HfSi₃Ge₃C₇ (space group Cm) / mBEEF / calculated band gap E_g: 2.0 eV
ZrZn₃ (space group P6₃/mmc), point defect V_{Zn}[0], 24-atom supercell, Zn-rich conditions / DFT-PBEsol / formation energy E_f: 1.6 eV
CsCl-type RhIn (space group Pm-3m), Na substituting for Rh, 1 in 16 / DFT (LDA) / density of states within about 0.4 eV of the Fermi energy: 0.489 states/eV per atom
Ti₂GeO₆ (space group P4₂/mnm), point defect Sb_{Ti}, 1 in every 8 substituted / DFT-HSE06 / calculated maximum bandgap in the neighbourhood of the Fermi energy: 2.499 eV / calculated occupied-unoccupied gap: 0.183 eV / maximum site-projected spin moment: 0.411 Bohr magnetons
Zn2PBr (space group I-42d) / mBEEF / effective mass of electrons: 0.21 m_e
InGa5BAs7 (space group R3m) / DFT-r2SCAN / cell parameter a: 3.970 Å / lattice parameter c: 68.53 Å
Na10SrSn12 (space group I-43m), neutral Na-on-Sn antisite, 46-atom cell / vdW-DF-C09 / M_tot per cell: 0.949 Bohr magnetons
Ruddlesden-Popper SrSm₂Al₂O₇ / MACE-MPA-0 (machine-learned potential) / ΔE_f: -3.4 eV per atom
In₆Al₂P₅Sb₃ (space group Pm), point defect Ru_{In} (site 5 of 6), 1 in every 12 substituted / DFT-HSE06 / calculated occupied-unoccupied gap: 0.000 eV
FeCo₃ (space group I4/mmm) / DFT-PBEsol / cell parameter a: 3.489 Å / lattice parameter c: 13.98 Å / density: 9.085 g/cm3 / mean nearest-neighbor separation: 2.459 Å / minimum interatomic distance: 2.458 Å
CuCd₂InS₄ (space group I4̄2m) / PET-OMat-S (machine-learned potential) / incompressibility: 58 GPa
TiNb3Ga2 (space group Cmmm), (100) surface, 10.7 Å film / DFT-HSE06 / workfunction: 4.0 eV
AgAlSeSO₈ (space group Cm) / DFT-HSE06 / ΔE_f: -1.4 eV per atom
Co₃NiSi₄ (space group P4/mmm), point defect Zn_{Co} (site 3 of 3), 1 in every 12 substituted / DFT-PBEsol / density of states within about 0.4 eV of the Fermi energy: 0.671 states/eV per atom / M_tot per cell: 0.000 Bohr magnetons / maximum site-projected spin moment: 0.000 Bohr magnetons
Cs2HgClBr3 (space group Immm), (100) surface, 10.9 Å film / BEEF-vdW (remark: doubtful: it includes the strain energy of another functional's geometry) / surface energy γ: 0.2 J/m^2
Co₄Pd₃Ni₃ (space group P3m1) / OFR2 / density of states within about 0.4 eV of the Fermi energy: 1.131 states/eV per atom / spin polarization near E_F: -67.05 % / maximum site-projected spin moment: 1.937 Bohr magnetons
Co₃Al₃Si₄ (space group Im3̄m), point defect Sn_{Al}, 1 in every 12 substituted / DFT-r2SCAN / cell parameter a: 8.075 Å / average distance from the impurity site to the 4 nearest atoms: 2.467 Å / change in cell volume per atom: 1.428 %
PtPd6Ag (space group Fm-3m), Fe substituting for Pd, 1 in 24 / DFT-PBEsol (remark: doubtful) / density of states within about 0.4 eV of the Fermi energy: 1.237 states/eV per atom / M_tot per cell: 7.09 Bohr magnetons
Sc₃InN₄ (space group Cmmm) / DFT-HSE06 / calculated maximum bandgap in the neighbourhood of the Fermi energy: 1.789 eV / calculated occupied-unoccupied gap: 1.789 eV
CrNiN₂ (space group I4̄2d), point defect V_{N}[0], 32 atoms per supercell / DFT-PBEsol (remark: doubtful) / average nearest-neighbor outward relaxation at the defect site: -0.087 Å / largest atomic shift in the host crystal: 0.158 Å
MgLa2Cu4Si3 (space group P-4m2), Ca substituting for Mg, 1 in 4 / DFT-r2SCAN / density of states within about 0.4 eV of the Fermi energy: 0.419 states/eV per atom
LiBa2CuP2 (space group P-6m2), (11-20) surface, 4.3 Å film / DFT (LDA) / IP: 2.5 eV
RhSn₂ (311) (space group Fm3̄m), film 11.4 angstroms in thickness / DFT-HSE06 / density of states within about 0.2 eV of the Fermi energy: 0.351 states/eV per atom
Zr₄Zn₂In₅ (space group P2/m) / DFT-r2SCAN / density of states within about 0.4 eV of the Fermi energy: 0.399 states/eV per atom
PdPtGe (space group P6₃mc) / DFT-HSE06 / density of states within about 0.4 eV of the Fermi energy: 0.256 states/eV per atom
In₂Al₂NP₃ (space group Pmm2) / DFT-r2SCAN / cell parameter a: 3.887 Å / unit-cell edge length b: 7.671 Å / lattice parameter c: 5.355 Å
SnGe₂C₄Si (space group I4̄) / HSE12 / calculated band gap E_g: 2.6 eV
Hf₂Ni₂AlAs (space group I4̄2d) / DFT-HSE06 / ΔE_f: -0.8 eV per atom
stannite CCdTS (space group I4̄2m), point defect Na_{Cd}, 1 in every 4 substituted / DFT-HSE06 / calculated maximum bandgap in the neighbourhood of the Fermi energy: 1.247 eV / calculated occupied-unoccupied gap: 0.000 eV [experimental value: undoped Cu2CdSnS4 (tetragonal, I-42m): band gap = 1.4 eV]
MoCoNi₂Si₅ (010) (space group Imm2), film 3.8 angstroms in thickness / DFT-r2SCAN / density of states within about 0.2 eV of the Fermi energy: 0.699 states/eV per atom
Ge₂C (110) (space group I4₁/amd), film 11.0 angstroms in thickness / DFT-HSE06 / density of states within about 0.2 eV of the Fermi energy: 0.163 states/eV per atom
BaPd₅Au₇ (space group C2), point defect V_{Au}[0] (next to 8 Au, 1 Ba and 5 Pd), 26 atoms per supercell / vdW-DF2 / density of states within about 0.4 eV of the Fermi energy: 0.513 states/eV per atom